Simulation summary

crystal, system, functional, remark, common logarithm of the desorption rate coefficient k_des in s⁻¹ at 200 °C, common logarithm of the desorption rate coefficient k_des in s⁻¹ at 300 °C, common logarithm of the desorption rate coefficient k_des in s⁻¹ at 400 °C
Al(hfac)(CH3)2 adsorbed on Rh(100), hfac: hexafluoroacetylacetonate, detailed balance with unit sticking on r²SCAN+rVV10//rev-vdW-DF2, the same calculation in rev-vdW-DF2 missed its lab check on binding energies, -17.5, -10.8, -6.1